Computed values

| crystal | space group | system | method | D(E) averaged from about 0.4 eV below to about 0.4 eV above E_F [states/eV per atom] |
|---|---|---|---|---|
| ordered Ge₃.₅Si₂.₅C | No. 160 | tin-on-germanium substitution (site 7 of 7), substitution level 1/21 | LDA | 0.091 |